At the optB88-vdW//rev-vdW-DF2 level, CH₃NC(CH₃)NCH* dissociation to CH₃NC(CH₃)NC* + H* at the (111) surface of iridium (remark: not checked against measurements) shows a ΔE of reaction with adsorbates at infinite separation of -0.11 eV.
According to HSE06, Hf₀.₅Zr₀.₅O₂:Be (Pca2₁, 6.25% cation-site substitution, 3.12% of O sites vacant for charge balance) (fully relaxed, single Hf₁₅Zr₁₅Be₂O₆₂ SQS) (remark: not checked against measurements) has a mean electronic dielectric constant of 4.38.
At the dielectric-dependent range-separated hybrid r²SCAN level, hydrogen ad-atom on a free-standing GaS sheet one layer thick shows a most stable charge state for EF at midgap of 1 e, a stable charge state, max. of 1 e and a most negative stable charge state of -1 e.
At the optB88-vdW//r²SCAN+rVV10 level, the reaction BuCHCH2 → C6H11* + H* (by C-H scission; BuCHCH2 = 1-hexene) on clean Mo(110) (1.12 nm² surface unit cell) (remark: r2SCAN+rVV10 missed its lab check on barriers) shows a barrier height measured from the adsorbed state of 0.52 eV and a transition-state energy relative to the separated reactants of -1.42 eV.